DFT results

An O atom (bonded to 3 In and 2 Zn; 3.64 Å from the defect) at interstitial H (charge +1; as a hydroxyl; nearest metals Zn at 2.4 Å, Zn at 2.5 Å, Ga at 2.6 Å, In at 2.8 Å and Zn at 2.8 Å) in InGaZnO4 quenched into the amorphous state at 270 K ps⁻¹ was studied in DFT-r2SCAN (remark: such values missed their lab check; a learned potential made the glass; includes a lasting rearrangement of the glass), where its ¹⁷O quadrupolar coupling constant C_Q equals 1.72 MHz and its η (EFG) equals 0.66.